First-principles data

fluorinated β-Ga2O3(010) with 11.6×10¹⁴ F/cm², reaction Ga(CH3)2* + F* + CH4(g) → Ga(CH3)3* + HF(g) at a top Ga atom (originally bonded to 3 F and 2 O), 1.37 nm² slab cell by r²SCAN+rVV10 (remark: not checked against measurements; a state may be metastable; the surface is metastable, as it has a lower form) -> reaction energy of the ligand's uptake 2.01 eV
gas-phase dissociative electron attachment e⁻ + TaO(OMe) → Ta(OMe) + O⁻ by r²SCAN-D4//ωB97X-D3(BJ) (remark: not checked against measurements) -> thermochemical threshold energy at 0 K 7.01 eV
shorted metal-insulator-metal capacitor with IrAl(110) electrodes and a wurtzite AlN(0001) dielectric, 8 cation layers thick, CsCl-type IrAl strained to match the film, abrupt interfaces, single domain by TASK on r²SCAN+rVV10 geometries (remark: the same calculation in r2SCAN+rVV10 missed its lab check; the electrode is strained by up to 5.8%; sensitive to the k-mesh; includes any change in the interface's bonding) -> change in the electron barrier on polarization switching (pointing away from the electrode minus toward it) -0.05 eV
4H-SiC (P63mc), Cl on C's site, on the hexagonal site of C, net spin 0 μB at charge +1 and 1 μB at charge 0 by HISS (remark: the spin is unsure; such values missed their lab check) -> emission width at 0 K (hole capture at charge 0) 0.50 eV
diamond (carbon), In substitutional by r²SCAN with HSE06 band edges (remark: not converged with the cell's size; the host's gap may be too narrow; this method missed its lab check) -> transition level above valence band (+1/0) 0.97 eV, transition level below conduction band (+1/0) 4.33 eV, transition level above valence band (0/-1) 1.84 eV, transition level below conduction band (0/-1) 3.46 eV
perovskite SrTiO3:Zr (1 Zr_Ti per 4 f.u.), (110) epitaxial film at a biaxial misfit strain of 0%, P1 phase by DD-PBE0 on r²SCAN+rVV10 geometries (remark: not checked against measurements; for one orientation of the dopants) -> theoretical band gap 3.94 eV
CHNC(CH3)NC adsorbed on Co/Si-terminated CoSi(100) by optB88-vdW//rev-vdW-DF2 (remark: the same calculation in rev-vdW-DF2 missed its lab check) -> formation energy (against CH4(g), NH3(g) and H2(g)) 5.52 eV
Mo((CH3)3CN)2(N(CH3)2)2 adsorbed on Mo/N-terminated β-Mo2N(001) by RPBE//rev-vdW-DF2 (remark: the same calculation in rev-vdW-DF2 missed its lab check) -> adsorption energy (negative if bound) -0.86 eV, formation energy (against Mo(s), CH4(g), NH3(g) and H2(g)) 12.12 eV